DFT results

hybrid DFT (HSE06) predicts that a N$_\text{Ga}$ center in alpha-GaN (charge +3, spin 1/2, about Cs symmetry, nucleus: N with 3 Ga at 1.92 to 1.95 Å, with the most spin) has a smallest-magnitude principal value of the ¹⁴N hyperfine tensor of -7.00 MHz, a ¹⁴N HFC principal value A$_{ii}$ (second largest in magnitude) of -7.11 MHz, a principal ¹⁴N hyperfine coupling constant of largest magnitude of 110 MHz and a core-polarization contribution to the ¹⁴N isotropic hyperfine coupling constant of -39.6 MHz.